Simulation summary

Crystal & Symmetry & System & measured & Method & Remark & Result \\
\hline
AuTlS2 & P4/mbm, #127 & Sn_Tl, 1 in 8 & - & HSE06 & - & calculated gap between filled and empty levels 0.000 eV \\
CoSn4 & Ccce, #68 & - & - & WC & doubtful & density of states within about 0.4 eV of the Fermi level 0.531 states/eV per atom \\
Rb2HgO2 & I4/mmm, #139 & F_O, 1 in 18 & - & HISS & - & calculated widest gap near the Fermi level 2.961 eV; calculated gap between filled and empty levels 2.961 eV; net spin moment of the cell 1 μB; largest spin moment on one atom 0.573 μB \\
Ru2PtAl3 & Cmmm, #65 & V_Ru^×, 24-atom cell & - & r2SCAN+SOC & - & density of states within about 0.4 eV of the Fermi level 0.290 states/eV per atom \\
K2PdTe2 & Immm & (100) surface, 8.0 Å film & - & r2SCAN & - & calculated band gap 0.00 eV \\
La3CrAlS7 & P63, #173 & Cl_S (site 1 of 3), 1 in 14 & - & MACE-MPA-0 (machine-learned potential) & - & substitution energy 0.18 eV \\
Ta3Mo5 & I4/mmm & - & - & vdW-DF2 & - & density of states within about 0.2 eV of the Fermi level 0.542 states/eV per atom \\
hexagonal delafossite YCuO2 & - & - & YCuO2 (phase not stated): optical gap 3.5 eV & HSE06 & - & calculated widest gap near the Fermi level 3.963 eV; calculated gap between filled and empty levels 3.963 eV \\
Hf5C4N (010) & Immm, #71 & 4.6 Å film & - & optB88-vdW & - & work function 3.14 eV \\
Sr3SSe2 (11-20) & P-3m1, #164 & 10.8 Å film & - & PET-OMat-S+D3(BJ) (machine-learned potential) & - & surface energy 0.95 J/m² \\
Nb2Pt3S6Se4 & P3m1 & neutral S vacancy (site 1 of 6), 45-atom cell, from the pure elements & - & SevenNet-0 (machine-learned potential) & doubtful: it includes the strain energy of another functional's geometry & formation energy 2.21 eV \\
Au2Ag & I4/mmm & (001) surface, 6.1 Å film & - & BEEF-vdW & doubtful & work function 5.16 eV \\
KNaPdS2 & Cmc21, #36 & V_Pd^×, 50-atom cell & - & HSE06 & doubtful & calculated widest gap near the Fermi level 1.677 eV; net spin moment of the cell 2 μB \\
SnGeO4 (001) & C2/m, #12 & 14.8 Å film & - & HSE12 & doubtful: it includes the strain energy of another functional's geometry & surface energy 0.58 J/m² \\
CaIn5O8 & F-43m, #216 & - & - & HSE06 & - & density of states within about 0.4 eV of the Fermi level 0.094 states/eV per atom \\
B8P2As2BiSb3 & Pm, #6 & - & - & PBEsol+D3 & doubtful: it includes the strain energy of another functional's geometry & energy of mixing from B4PAsSb2 and B4PAsBi2 in the R3m structure 1.276 meV/atom \\
Ag2Cr3TaS8 & R-3m, #166 & Ag_S^× (next to 1 Ag, 2 Cr and 1 Ta), 28-atom cell & - & PBEsol+DMFT & - & largest lasting moment of a d shell in the paramagnet 3.249 μB; largest instantaneous moment of a d shell 3.466 μB \\
AlSnO3 & P-31m, #162 & Ge_Al, 1 in 6 & - & r2SCAN+D3(BJ) & - & calculated widest gap near the Fermi level 2.108 eV; calculated gap between filled and empty levels 0.000 eV \\
Ga13Pb2Al10N25 & P1, #1 & close pair & - & r2SCAN+rVV10 & - & interaction energy of the pair (negative for attraction) -0.335 eV \\
HfAu2Al & P63/mmc, #194 & - & - & MACE-MPA-0 (machine-learned potential) & - & bulk modulus 143 GPa \\
SrPd3Si & C2/m & Pt substituting for Pd (12-fold site), 1 in 18 & - & HSE06 & - & density of states within about 0.4 eV of the Fermi level 0.298 states/eV per atom \\
HfSnS2Te2 & P-3m1, #164 & V_Te^×, 24-atom cell, from the pure elements & - & LDA & doubtful: it includes the strain energy of another functional's geometry & formation energy 3.21 eV \\
Cd2SnGeAs4 (100) & I-42m, #121 & 8.8 Å film & - & LDA & - & ionization energy 4.88 eV \\
ErNiAl (10-10) & P-62m, #189 & 6.0 Å film & - & BEEF-vdW & - & magnetic moment 0.82 μB per atom \\
Ba2H3I & P-3m1 & (11-20) surface, 8.9 Å film & - & HSE06 & - & distance between the film's outermost nuclei 7.128 Å; shortest distance between two atoms 2.494 Å \\
Ti4Co7Ge6 & Im-3m & Sc substituting for Ti, 1 in 8 & - & HSE06 & doubtful: it includes the strain energy of another functional's geometry & substitution energy -0.93 eV \\
Ca4LaSe5 & - & (001)-cut slab, about 15 Å thick ({100} on the underlying cubic axes) & - & SG4 & - & work function 2.71 eV \\
InAl5As3Sb3 & P3m1 & neutral Al-on-Sb antisite (site 1 of 3), 36-atom cell & - & vdW-DF-cx & doubtful: the moment doesn't fit the electron count, so bands are partly filled on this k-mesh & net spin moment of the cell 0.667 μB; largest spin moment on one atom 0.195 μB \\
Ta4RuRh3Ga2Al2 & Imm2, #44 & - & - & SevenNet-l3i5 (machine-learned potential) & - & volume 15.7 Å³ per atom \\
IrAl3 & Pnma & (100) surface, 10.6 Å film & - & r2SCAN & doubtful & density of states within about 0.2 eV of the Fermi level 0.161 states/eV per atom \\
famatinite Cu3SbS4 & I-42m, #121 & - & - & r2SCAN+rVV10+SOC & - & density of states within about 0.4 eV of the Fermi level 0.239 states/eV per atom \\
AgCu2PS4 & Pmn21, #31 & Mo_P, 1 in 4 & - & LDA & doubtful: it includes the strain energy of another functional's geometry & substitution energy 0.07 eV \\